DFT results

Sr4Se2BrCl3 (space group Cm, No. 8)
functional: optB88-vdW
formation energy: -2.50 eV per atom